Formula & Space group & System & Method & Result \\
\hline
(110)-oriented tetragonal AgCoCu$_2$ surface & P4/mmm, #123 & 3.8 Å film & GGA-PBE & density of states within about 0.2 eV of the Fermi level 0.616 states/eV per atom; spin polarisation near the Fermi level -57.42 %; largest spin moment on one atom 1.801 μB \\
(11$\bar{2}$0)-oriented trigonal AgInNi surface & P3m1, #156 & 8.9 Å film & LDA & density of states within about 0.2 eV of the Fermi level 0.530 states/eV per atom \\
(010)-oriented orthorhombic Si$_4$VW surface & Cmmm, #65 & 7.8 Å film & PBE+rVV10L & density of states within about 0.2 eV of the Fermi level 0.638 states/eV per atom \\
monoclinic C$_3$Si$_5$ & Cm, #8 & - & vdW-DF-C09 & density of states within about 0.2 eV of the Fermi level 0.119 states/eV per atom \\